First-principles data

With DFT-r2SCAN, we obtain for monoclinic MoNaO<sub>6</sub>V in P2<sub>1</sub>/m a formation energy of -2.32 eV/atom.
Calculations on SrCdSbP in P4/nmm with r2SCAN+rVV10 yield a width of the hyperbolic range of photon energy of 1.31 eV, a chroma C* of 8, a lightness L* of 61, a redness a* of 2, a yellowness b* of -7 and a least plasma energy over polarisations of 0.20 eV.
With the Bethe-Salpeter equation (on r2SCAN's bands, from G0W0's gap), we obtain for Ba3MgTa2O9 in P-3m1 a theoretical photon energy of the first bright exciton (counted from G0W0's gap) of 5.16 eV.
Calculations on ε-OTi with r2SCAN+rVV10 yield a share of sunlight that a flat surface absorbs of 47 %, a plasmonic quality −ε1/ε2 at 633 nm of 0.00, a reflectance at 633 nm of 52 % and a contrast of the reflectance between polarisations at 633 nm of 0 points.
Calculations on monoclinic CsFPb<sub>2</sub>S<sub>2</sub> in Cm with DFT-r2SCAN yield a net magnetic moment of 0.00 μB/atom.
With r2SCAN, of the electrons alone, at long wavelengths, we obtain for cubic Br<sub>3</sub>CaRb a birefringence of 0.000 and a refractive index of 1.674.
With r2SCAN+rVV10 with independent particles and HSE06's gap, we obtain for orthorhombic Cs<sub>2</sub>PtS<sub>2</sub> in Immm an electronic permittivity by independent particles of 5.38, a spread of the onset of absorption between polarisations of 0.35 eV, a limiting solar efficiency of a film 500 nm thick of 6.4 % and an absorption coefficient at 589 nm of 0.00 per μm.
Calculations on rhombohedral Ba<sub>3</sub>ClKS<sub>3</sub> in R3m with vdW-DF-cx yield a theoretical band gap of 1.92 eV.